Ag3SiTe4 (space group I-42m, #121), Al_Si, 1/5 substitution
functional: HSE06
density of states within about 0.4 eV of the Fermi level: 0.483 states/eV per atom